GGA-PBEsol predicts that Ag2 Au1 Rb1 Se2 (C2/m, monoclinic) has a formation enthalpy of -0.38 eV atom⁻¹.